Calculated properties

| Compound | Symmetry | Method | in-plane (ab) hole effective mass [m0] | Hole effective mass along the c axis [m0] |
|---|---|---|---|---|
| CsTmS₂ | R3̄m | r²SCAN+rVV10 | 0.65 | 4.9 |